Computed values

- InGaZnO4 (amorphous, low density, 4.75 g/cm³), Zn atom (neighbours O at 1.89, 2.02 and 2.11 Å; H at 1.75 Å; nearest metal Ga at 2.82 Å; 1.71 Å from the defect) at an O vacancy holding one H (charge 0; as H on metal; the missing O was bonded to 1 In, 1 Ga and 1 Zn; nearest metals Zn at 1.7 Å, Ga at 1.9 Å, In at 2.8 Å, Ga at 3.2 Å and Zn at 3.7 Å): r2SCAN (remark: not checked against measurements; a learned potential made the glass; it may ionize in a larger cell; the isotropic part lacks core polarization; this form is never the stable one in HSE06) ⁶⁷Zn Fermi contact coupling constant 74.1 MHz, smallest-magnitude principal value of the ⁶⁷Zn hyperfine tensor 70.5 MHz, intermediate-magnitude principal value of the ⁶⁷Zn hyperfine tensor 71.4 MHz, largest-magnitude principal component of the zinc-67 hyperfine interaction 80.3 MHz